DFT results

When the (10-10) surface of V6Au (R-3) (16.1 Å film) is calculated with r2SCAN, the DOS near EF (about ±0.2 eV) is 1.024 states/eV per atom.
When tetragonal Pt2ZnGa2 (P4/mbm) is calculated with PBEsol, the DOS near EF (about ±0.2 eV) is 0.194 states/eV per atom, the GH is 44.47 GPa, the E_Hill is 122.2 GPa, the C11 is 211.0 GPa, the C12 is 144.1 GPa and the C13 is 143.0 GPa.